Simulation summary

* clean Rh(111) surface, surface Rh atom (bonded to 9 Rh, and to Cl and Hf of the adsorbate; 0.1 Å above the adsorbate-free surface's top heavy atom; one of 2 alike) beside intact adsorbed HfCl4, surface coverage 1.01 nm⁻²: r²SCAN+rVV10 shortest bond length Rh-Rh 2.66 Å, longest bond length Rh-Rh 2.80 Å, bond length Rh-Cl (to the adsorbate) 2.43 Å, bond length Rh-Hf (to the adsorbate) 2.91 Å